Q: What does DFT-HSE06 give for tetragonal Hg4BeSe5 [I-4]?
A: The computed direct band gap is 0.592 eV and the directional harmonic mean hole mass ⟨1/mh*⟩⁻¹ is 0.136 m_e.

Q: What does HSE06@PBE give for KNO3 [R3m] (-0.5% biaxial strain in the (10-10) plane)?
A: The computed direct band gap is 5.162 eV.

Task: estimate the rev-vdW-DF2 result for trigonal Sn3HfS3Se5 [P3m1].
Answer: computed direct band gap 0.883 eV

Task: estimate the DFT-PBEsol result for tetragonal B2PN [I-42d].
Answer: computed direct band gap 2.205 eV

Task: estimate the DFT-HSE06 result for orthorhombic SnCd2O4 [Pbam] (+3.6% shear strain between [001] and [010]).
Answer: computed direct band gap 2.130 eV, ΔE vs. the undeformed cell 2.887 meV/atom and tangential stress 2.021 GPa

Q: What does DFT-HSE06 give for monoclinic PbSn2GeSe2Te2 [Pm]?
A: The computed direct band gap is 0.719 eV.

Task: estimate the HSEsol result for monoclinic NbTaO2Br4I2 [Cm] (+1.6% uniaxial strain along [001], other dimensions held).
Answer: computed direct band gap 1.777 eV

Task: estimate the DFT-HSE06 result for orthorhombic Au2Sr2AsPO8 [Amm2].
Answer: computed direct band gap 3.744 eV

Task: estimate the rev-vdW-DF2 result for PtS [P42/m] (+0.75% biaxial strain in the (001) plane).
Answer: computed direct band gap 0.204 eV
As measured, PtS (tetragonal, B17, P42/mmc) has a band gap of 0.64 eV (polycrystal, thermal gap, p-type).

Q: What does evGW@r²SCAN give for monoclinic AlBN2 [Pc] (+1% uniaxial strain along [001])?
A: The computed direct band gap is 5.147 eV.

Q: What does DFT-HSE06 give for tetragonal Ca4GeS5 [I4]?
A: The computed direct band gap is 3.324 eV and the directional harmonic mean hole mass ⟨1/mh*⟩⁻¹ is 0.722 m_e.

Q: What does DFT-PBEsol give for orthorhombic ZnCu2SiSe2Te2 [Fmm2] (remark: doubtful: the gap is so narrow that the bands may be crossed or inverted)?
A: The computed direct band gap is 0.133 eV.